1. Ni5O8 (R-3m, no. 166), for T = 300 K: r2SCAN+U κL,a 39 W m-1 K-1, κL,b 39 W m-1 K-1, κph ∥ c 13 W m-1 K-1
2. MgGaCrS4 (Imma, no. 74), for T = 300 K: DFT-r2SCAN κL,a 6.4 W m-1 K-1, κL,b 7.5 W m-1 K-1, κph ∥ c 6.8 W m-1 K-1
3. Th2N2Te (I4/mmm, no. 139), for T = 600 K: DFT-r2SCAN κL,a 6.7 W m-1 K-1, κL,b 6.7 W m-1 K-1, κph ∥ c 1.4 W m-1 K-1
4. BaLu2O4 (Pnma, no. 62), for T = 300 K: DFT-r2SCAN lattice thermal conductivity 7.0 W m-1 K-1, lattice thermal conductivity κ_pure of isotopically pure material 7.0 W m-1 K-1, polycrystalline lattice thermal conductivity (100 nm grain size) 4.6 W m-1 K-1, thermal diffusivity of the lattice 3.0 mm²/s, heat capacity at constant volume (Cv) 2.37 MJ/(m³ K), heat-capacity-weighted anharmonic linewidth (% of frequency) 2.1
5. Cu2FeSiSe4 (I-42m, no. 121), for T = 600 K: DFT-r2SCAN κL,a 2.8 W m-1 K-1, κL,b 2.8 W m-1 K-1, κph ∥ c 2.5 W m-1 K-1
6. BaYAgS3 (Cmcm, no. 63), for T = 600 K: DFT-r2SCAN lattice thermal conductivity 0.98 W m-1 K-1, lattice thermal conductivity κ_pure of isotopically pure material 0.98 W m-1 K-1, polycrystalline lattice thermal conductivity (100 nm grain size) 0.83 W m-1 K-1, thermal diffusivity of the lattice 0.58 mm²/s, heat capacity at constant volume (Cv) 1.67 MJ/(m³ K), heat-capacity-weighted anharmonic linewidth (% of frequency) 6.3
7. MnPtF6 (R-3, no. 148), for T = 600 K: r2SCAN+U lattice thermal conductivity 3.1 W m-1 K-1, lattice thermal conductivity κ_pure of isotopically pure material 3.1 W m-1 K-1, polycrystalline lattice thermal conductivity (100 nm grain size) 2.7 W m-1 K-1, thermal diffusivity of the lattice 1.0 mm²/s, heat capacity at constant volume (Cv) 2.97 MJ/(m³ K), heat-capacity-weighted anharmonic linewidth (% of frequency) 7.2
8. Janus SnSeS (P3m1), at 600 K: r2SCAN+rVV10 κL,a 5.6 W m-1 K-1, κL,b 5.6 W m-1 K-1, κph ∥ c 0.91 W m-1 K-1
9. ordered CdTe0.75Se0.25 (R3m, no. 160), for T = 300 K: r2SCAN+rVV10 κL,a 3.4 W m-1 K-1, κL,b 3.4 W m-1 K-1, κph ∥ c 3.3 W m-1 K-1
10. SrLaAgS3 (P21/m, no. 11), for T = 300 K: r2SCAN+rVV10 lattice thermal conductivity 1.2 W m-1 K-1, lattice thermal conductivity κ_pure of isotopically pure material 1.2 W m-1 K-1, polycrystalline lattice thermal conductivity (100 nm grain size) 0.95 W m-1 K-1, thermal diffusivity of the lattice 0.71 mm²/s, heat capacity at constant volume (Cv) 1.65 MJ/(m³ K), heat-capacity-weighted anharmonic linewidth (% of frequency) 4.6
11. MnScInS4 (Imma, no. 74), for T = 600 K: DFT-r2SCAN κL,a 2.5 W m-1 K-1, κL,b 2.9 W m-1 K-1, κph ∥ c 2.5 W m-1 K-1
12. Mn2Si(P2O7)2 (C2/c, no. 15), for T = 600 K: r2SCAN+U κL,a 1.6 W m-1 K-1, κL,b 1.4 W m-1 K-1, κph ∥ c 1.8 W m-1 K-1